First-principles data

* ordered GaP0.5As0.5 (P3m1, No. 156): HSE06@PBE calculated smallest direct gap 1.616 eV [experimental value: GaP0.5As0.5 (alloy, F-43m): smallest direct gap 2.04 eV (polycrystal, 1e+17 carriers per cm³, 300 K, electroreflectance)]
* ordered Si0.1Ge0.9 (Imm2, No. 44): PET-OMat-S (machine-learned potential) bulk modulus 58 GPa
* B2 YRh (Pm-3m), at 4 GPa: PBE lattice constant a 3.394 Å, density 8.148 g/cm³, mean distance to the nearest neighbour 2.939 Å [experimental value: YRh (B2 (CsCl type), Pm-3m) at ambient pressure: a = 3.407 Å (superlattice lines not detected)]
* LaBiAl2O6 (I-42m), +1.5% uniaxial strain along [100], other dimensions held: PET-OMat-S (machine-learned potential) energy relative to the unstrained cell 2.469 meV/atom, uniaxial stress, positive in tension 4.660 GPa